crystal, symmetry, functional, total magnetic moment per atom [μ_B/atom]
In-Pb-Bi compound InPb₂Bi, R-3m, r²SCAN, 0.00